Calculated properties

Calculations on a P adatom on Ti(0001) with DFT (PBEsol) (remark: the program warned about an electronic state) yield a shortest distance to an Ti atom at the most stable adsorption site of 2.37 Å, a height h at the preferred adsorption site, above the top atom of the clean surface of 1.48 Å and an absolute value of the Hirshfeld-projected spin moment on the adatom, most stable site of 0.00 Bohr magnetons.